Computed values

Formula  Symmetry  System  Method  Remark  Result
wurtzite BeO  P63mc  P on Be's site, charge +3  hybrid DFT (HSE06)  from a small supercell, whose images affect the defect strongly  shortest P–O distance around P (×4) 1.54 Å
monoclinic HfO2  -  P dopant on a Hf site (P_Hf), defect charge +1, P relaxes away from the ideal site  DFT (r2SCAN)  -  phosphorus–oxygen separation for the 5th closest O in the combined coordination environment of P and its unrelaxed site 2.90 Å; P–O stretching force constant for the 5th nearest O among the neighbors of P and of its initial site -1.6 eV/Å²; phosphorus–oxygen separation for the 6th closest O in the combined coordination environment of P and its unrelaxed site 2.97 Å; P–O stretching force constant for the 6th nearest O among the neighbors of P and of its initial site -1.8 eV/Å²; phosphorus–oxygen separation for the 7th closest O in the combined coordination environment of P and its unrelaxed site 2.97 Å; P–O stretching force constant for the 7th nearest O among the neighbors of P and of its initial site -1.3 eV/Å²
sapphire (Al2O3)  -  P interstitial (P_i), net charge +3 e  hybrid DFT (HSE06)  -  shortest P–O distance around P (×3) 1.59 Å; P–O bond-stretching stiffness for each of the 3 O atoms closest to P 25.8 eV/Å²; distance between P and its nearest Al neighbour 2.22 Å; k_stretch(P–Al) for the nearest Al 16.3 eV/Å²